Simulation summary

TiIrSi2 (Pmc21), (010) surface, 9.3 Å film
functional: MACE-MPA-0 (machine-learned potential)
surface energy per unit area: 1.58 J/m^2

NbHfSe$_{2}$Te$_{2}$ (P2/m)
functional: r²SCAN+rVV10
D(E) averaged from about 0.2 eV below to about 0.2 eV above E$_{F}$: 0.516 states/eV per atom

Y3Au2 (P4/mbm)
functional: DFT-LDA
D(E) averaged from about 0.2 eV below to about 0.2 eV above E$_{F}$: 1.212 states/eV per atom

MnCoSb$_{4}$ (110) (P2/m), film thickness 5.7 Å
functional: GGA-PBE
E$_{vac}$ − E$_{F}$: 4.29 eV

Sc$_{2}$F$_{3}$Br$_{3}$ (R3), 2D slab, 2-layer stack
functional: PBE+D3(BJ)
remark: doubtful
electron affinity χ: 3.18 eV

wurtzite AlN (P63mc), neutral Al interstitial, 36-atom cell, Al-rich
functional: GGA-PBE
defect formation enthalpy ΔH$_{f}$: 9.78 eV

MgCdSSe (P3m1), Cu incorporated on the Mg sublattice, substitution level 1/9
functional: GGA-PBEsol
remark: doubtful
substitution energy: 3.05 eV

LaTiGe$_{2}$ (001) (Cmcm), film thickness 10.4 Å
functional: GGA-PBEsol
D(E) averaged from about 0.2 eV below to about 0.2 eV above E$_{F}$: 1.040 states/eV per atom

spinel MgIn$_{2}$O$_{4}$, neutral vacancy on the O sublattice, 28-atom supercell, referenced to the pure elements
functional: GGA-PBEsol
defect formation enthalpy ΔH$_{f}$: 4.37 eV

hexagonal NiTe (10-10), film thickness 10.3 Å
functional: WC
surface energy per unit area: 0.79 J/m^2

Zn$_{3}$SSe$_{2}$ (P6$_{3}$mc), neutral vacancy on the Zn sublattice (next to 3 S and 1 Se), 36-atom supercell, referenced to the pure elements
functional: PET-OMat-S (machine-learned potential)
defect formation enthalpy ΔH$_{f}$: 3.34 eV

Li$_{2}$SnN$_{2}$ (10-11) (P-3m1), film thickness 5.0 Å
functional: PBE+D3(BJ)
remark: doubtful: it includes the strain energy of another functional's geometry
surface energy per unit area: 1.45 J/m^2

Ti$_{2}$TaW$_{3}$ (11-20) (P3m1), film thickness 9.0 Å
functional: r²SCAN
surface energy per unit area: 2.72 J/m^2

pyrite-type PdSe$_{2}$ (001), film thickness 9.4 Å
functional: DFT-LDA
D(E) averaged from about 0.2 eV below to about 0.2 eV above E$_{F}$: 0.414 states/eV per atom

Ga3PAs2 (Cm), S substituting for As (site 1 of 4), 1 in 8
functional: GGA-PBEsol
lattice parameter a: 20.50 Å
cell length b: 3.954 Å
c-axis length: 6.854 Å
average distance from the dopant site to its 4 nearest neighbors: 2.466 Å
change in cell volume per atom: 0.287 %

TiPd2Te4Se2 (P3m1), Cl substituting for Te (site 1 of 4), 1 in 16
functional: PBE+D3(BJ)
lattice parameter a: 3.833 Å
c-axis length: 16.23 Å
average distance from the dopant site to its 3 nearest neighbors: 2.561 Å
change in cell volume per atom: -0.263 %

AuCd (R-3m), neutral vacancy on the Au sublattice, Au-rich limit, 32-atom supercell
functional: GGA-PBEsol
defect formation enthalpy ΔH$_{f}$: 0.53 eV

Sc2OSeTe (R3m), (11-20) surface, 3.7 Å film
functional: GGA-PBEsol
VBM depth below vacuum: 5.62 eV

Ga$_{2}$AlN$_{2}$P (Cm), Sn incorporated on the P sublattice (site 1 of 2), substitution level 1/6
functional: SCAN
remark: doubtful
net spin magnetic moment per cell: 0.407 μB
maximum local spin moment: 0.057 μB

ordered Hf$_{0.5}$Zr$_{0.5}$O$_{2}$ (110) (I4$_{1}$/a), film thickness 5.4 Å
functional: GGA-PBE
remark: doubtful: it includes the strain energy of another functional's geometry
surface energy per unit area: 1.61 J/m^2

SnGe2Si2 (Cm)
functional: r²SCAN
E$_{form}$: 0.08 eV per atom

Sc$_{2}$InN$_{3}$ (10-10) (P-3m1), film thickness 11.2 Å
functional: MACE-MPA-0 (machine-learned potential)
surface energy per unit area: 2.28 J/m^2

GeSi$_{3}$C$_{3}$Sn (010) (Cm), film thickness 6.9 Å
functional: GGA-PBE
electron affinity χ: 4.61 eV

Ag$_{3}$PS$_{3}$ (R3c)
functional: PET-OMat-S (machine-learned potential)
cell volume per atom: 22.1 Å3/atom

Ba$_{3}$CdF$_{8}$ (Pm), neutral vacancy on the Ba sublattice (site 1 of 3), calculated in a cell of 24 atoms
functional: r²SCAN
net spin magnetic moment per cell: 2 μB
maximum local spin moment: 0.449 μB

InGaAlP$_{3}$ (110) (C222$_{1}$), film thickness 10.6 Å
functional: r²SCAN
theoretical lowest direct bandgap: 1.274 eV

WHfO$_{4}$ (Pmmm)
functional: AM05
D(E) averaged from about 0.4 eV below to about 0.4 eV above E$_{F}$: 0.496 states/eV per atom

wurtzite BeO (11-20) (P6$_{3}$mc), film thickness 13.5 Å
functional: GGA-PBE
remark: doubtful: it includes the strain energy of another functional's geometry
surface energy per unit area: 1.77 J/m^2

GaBP$_{2}$ (11-20) (P3m1), film thickness 7.0 Å
functional: PET-MAD-S 1.6 (machine-learned potential)
surface energy per unit area: 0.70 J/m^2

MoReS$_{4}$, 2D slab, at an in-plane biaxial strain of +1.6%
functional: GGA-PBE
lattice parameter a: 3.193 Å
cell length b: 5.652 Å
thickness t measured between outermost atomic centres: 3.179 Å

zinc-blende InP (F-43m)
functional: DFT-LDA
bulk modulus: 71 GPa
observed: bulk modulus = 71.1 GPa (zincblende, ultrasonic)

SnBeS$_{2}$ (Cm), 2D slab, 4-layer stack
functional: HSE06@PBE
remark: doubtful
VBM depth below vacuum: 6.44 eV